{"compound": "monolayer WS₂", "system": "one impact of a neutral 25 eV Ar atom, incident along the normal, on a line that passes 1.08 Å from S at the top and 1.12 Å from W 1.6 Å below the top, slab at 0 K, depths below the host's highest atom, negative above it", "method": "r2SCAN molecular dynamics", "remark": "one trajectory, not a mean", "PE gain (t = 67.4 fs) [eV]": 14.57, "PE gain (t = 85.5 fs) [eV]": 16.90, "PE gain (t = 100.3 fs) [eV]": 17.08, "PE gain (t = 127 fs) [eV]": 17.02, "PE gain (t = 140 fs) [eV]": 16.60, "PE gain (t = 180.6 fs) [eV]": 7.96}
{"compound": "β-Si3N4(0001) with 6.0 NH2 and 6.0 NH per nm², then modified (NH2 replaced by Br: 0.7 per nm²)", "system": "recoil ejection of SiBr from the surface, kick along the outward normal to the group SiBr as a whole, which has 3 Si-N bonds to the surface and whose Si lies 2.30 Å below the highest atom, 1.50 nm² cell at 0 K, one trajectory after a recoil of 64.16 eV", "method": "r2SCAN molecular dynamics", "PE gain (t = 36.67 fs) [eV]": 13.97, "PE gain (t = 41.91 fs) [eV]": 15.09, "PE gain (t = 87.02 fs) [eV]": 17.73, "PE gain (t = 105.52 fs) [eV]": 17.28}
{"compound": "silanol-bearing α-cristobalite SiO₂(101) (4.9 single SiOH/nm²)", "system": "one impact of a neutral 25 eV Ar atom, incident along the normal, aimed at a point 0.1 Å from the highest Si atom, on a line that passes 0.87 Å from O at the top and 1.68 Å from H 0.1 Å above the top, slab at 0 K, depths below the host's highest atom, negative above it", "method": "r2SCAN molecular dynamics", "remark": "the total energy wasn't well conserved; one trajectory, not a mean", "PE gain (t = 60.8 fs) [eV]": 14.60, "PE gain (t = 100.4 fs) [eV]": 12.93, "PE gain (t = 139.4 fs) [eV]": 8.91, "PE gain (t = 178.4 fs) [eV]": 8.80, "PE gain (t = 217 fs) [eV]": 7.13, "PE gain (t = 257.1 fs) [eV]": 5.72}
{"compound": "bare W(110) plus 14.2 F/nm²", "system": "one impact of a neutral 15 eV Ar atom, incident along the normal, aimed at a point 0.1 Å from the highest atom, which is F, on a line that passes 0.08 Å from F 1.6 Å above the top and 1.37 Å from W at the top, slab at 0 K, depths below the host's highest atom, negative above it", "method": "r2SCAN molecular dynamics", "remark": "one trajectory, not a mean", "PE gain (t = 1.3 fs) [eV]": -0.01, "PE gain (t = 8.9 fs) [eV]": 0.12, "PE gain (t = 16.6 fs) [eV]": 1.74, "PE gain (t = 24.6 fs) [eV]": 6.45, "PE gain (t = 26.4 fs) [eV]": 6.94, "PE gain (t = 57.4 fs) [eV]": 3.97}
{"compound": "monoclinic HfO₂(001) after amination, with bridging NH₂ (3.8 per nm²) and bridging OH (3.8 per nm²)", "system": "one impact of a neutral 25 eV Ar atom, incident along the normal, aimed at a point 0.1 Å from the highest Hf atom, on a line that passes 1.90 Å from H 1.2 Å above the top and 1.82 Å from N 0.4 Å above the top, slab at 0 K, depths below the host's highest atom, negative above it", "method": "r2SCAN molecular dynamics", "remark": "one trajectory, not a mean", "PE gain (t = 37.6 fs) [eV]": 8.53, "PE gain (t = 46.6 fs) [eV]": 3.98, "PE gain (t = 55.6 fs) [eV]": 5.37, "PE gain (t = 64.6 fs) [eV]": 6.70, "PE gain (t = 73.6 fs) [eV]": 7.76, "PE gain (t = 82 fs) [eV]": 8.05}
{"compound": "(2×1)-reconstructed silicon (100) surface with one fluorine atom bonded to each dimer atom", "system": "one impact of a neutral 25 eV Xe atom, incident along the normal, aimed at a point 0.1 Å from the highest Si atom, on a line that passes 0.59 Å from F 1.5 Å above the top and 0.10 Å from Si at the top, slab at 0 K, depths below the host's highest atom, negative above it", "method": "r2SCAN molecular dynamics", "remark": "one trajectory, not a mean", "PE gain (t = 60.7 fs) [eV]": 3.90, "PE gain (t = 76.7 fs) [eV]": 6.99, "PE gain (t = 131.9 fs) [eV]": 16.09, "PE gain (t = 257.3 fs) [eV]": 16.02, "PE gain (t = 374.3 fs) [eV]": 14.50, "PE gain (t = 440.3 fs) [eV]": 12.52}
{"compound": "initially bare Cu(111), then modified (added H: 18.2 per nm²)", "system": "recoil ejection of Cu from the surface, kick along the outward normal to the Cu atom, which has 9 Cu-Cu and 3 Cu-H bonds to the surface and lies 0.85 Å below the highest atom, 0.66 nm² cell at 0 K, one trajectory after a recoil of 5.688 eV", "method": "r2SCAN molecular dynamics", "PE gain (t = 126.15 fs) [eV]": 5.05, "PE gain (t = 167.95 fs) [eV]": 5.23}
{"compound": "OH-bearing amorphous Al₂O₃ in reconstructed form, with OH exchanged for Cl at 5.4 per nm²", "system": "recoil ejection of AlCl2 from the surface, kick along the outward normal to the group AlCl2 as a whole, which has 2 Al-O bonds to the surface and whose Al lies 1.77 Å below the highest atom, 1.11 nm² cell at 0 K, one trajectory after a recoil of 23.68 eV", "method": "r2SCAN molecular dynamics", "remark": "a learned potential made the glass", "PE gain (t = 61.57 fs) [eV]": 9.61, "PE gain (t = 72.07 fs) [eV]": 10.63, "PE gain (t = 82.57 fs) [eV]": 11.10, "PE gain (t = 94.57 fs) [eV]": 11.16}
{"compound": "TiN(100) slab, bare before N was replaced by 3 Cl at 2.8 per nm²", "system": "recoil ejection of Ti from the surface, kick along the outward normal to the Ti atom, which has 1 Ti-N and 4 Ti-Cl bonds to the surface and lies 0.48 Å below the highest atom, 0.71 nm² cell at 0 K, one trajectory after a recoil of 9.7 eV", "method": "r2SCAN molecular dynamics", "PE gain (t = 8.67 fs) [eV]": 1.08, "PE gain (t = 18.09 fs) [eV]": 1.94, "PE gain (t = 26.35 fs) [eV]": 2.73, "PE gain (t = 37.24 fs) [eV]": 4.37, "PE gain (t = 50.48 fs) [eV]": 6.12, "PE gain (t = 64.02 fs) [eV]": 7.12}
{"compound": "monolayer of MoS₂ with S replaced by Cl at 8.6 per nm²", "system": "recoil ejection of MoCl from the surface, kick along the outward normal to the group MoCl as a whole with ligands that it shared with its neighbours, which has 3 Mo-S, 2 Mo-Cl and 2 Cl-Mo bonds to the surface and whose Mo lies 1.97 Å below the highest atom, 1.40 nm² cell at 0 K, one trajectory after a recoil of 12.84 eV", "method": "r2SCAN molecular dynamics", "PE gain (t = 13.7 fs) [eV]": 3.13, "PE gain (t = 27.91 fs) [eV]": 5.59, "PE gain (t = 47.71 fs) [eV]": 6.82, "PE gain (t = 68.32 fs) [eV]": 7.35, "PE gain (t = 92.84 fs) [eV]": 7.56, "PE gain (t = 117.77 fs) [eV]": 7.71}
{"compound": "monolayer WSe₂", "system": "one impact of a neutral 25 eV Ar atom, incident along the normal, on a line that passes 0.51 Å from Se at the top and 1.48 Å from W 1.7 Å below the top, slab at 0 K, depths below the host's highest atom, negative above it", "method": "r2SCAN molecular dynamics", "remark": "one trajectory, not a mean", "PE gain (t = 1.2 fs) [eV]": -0.01, "PE gain (t = 7.1 fs) [eV]": 0.08, "PE gain (t = 13 fs) [eV]": 0.95, "PE gain (t = 19.3 fs) [eV]": 5.70, "PE gain (t = 27.1 fs) [eV]": 15.85, "PE gain (t = 28.8 fs) [eV]": 14.78}
{"compound": "initially clean Mo(110) with 7.2 Br atoms added per nm²", "system": "recoil ejection of Br from the surface, kick along the outward normal to the Br atom, which has 3 Br-Mo bonds to the surface and is outermost, 0.84 nm² cell at 0 K, one trajectory after a recoil of 3.983 eV", "method": "r2SCAN molecular dynamics", "remark": "the fragment may still share charge with the slab where its flight was stopped", "PE gain (t = 17.1 fs) [eV]": 0.56, "PE gain (t = 37.1 fs) [eV]": 1.35, "PE gain (t = 60.4 fs) [eV]": 1.95, "PE gain (t = 82.91 fs) [eV]": 2.37, "PE gain (t = 114.22 fs) [eV]": 2.78, "PE gain (t = 149.69 fs) [eV]": 2.98}